| formula | system | functional | remark | result |
|---|---|---|---|---|
| Co_5 on bare wz-ZnO(101̄0) | lowest heaped or upright form | r²SCAN+rVV10 | - | minimum Co-Co interatomic distance in the cluster 2.24 Å; shortest distance to a surface O atom 1.97 Å; total Bader charge of the cluster 1.11 e; total Hirshfeld spin moment of the cluster 10.1 μB; adhesion energy from a single-point free-cluster reference at the supported geometry (positive if bound) 6.35 eV |
| a 6-atom Co cluster on Si(111), with one CH3 on each top Si atom | lowest flat-lying form | r²SCAN+rVV10 | may include a change of the surface itself; an atom lies within the surface; the lowest form lies wholly beneath the top layer; the flat form isn't level | minimum Co-Co interatomic distance in the cluster 2.54 Å; shortest distance to a surface Si atom 2.18 Å; total Hirshfeld spin moment of the cluster 2.5 μB; adhesion energy from a single-point free-cluster reference at the supported geometry (positive if bound) 15.76 eV |